First-principles data

* Ga2Ti5Ge [I4/mcm]: r²SCAN net magnetic moment 0.53 μB per atom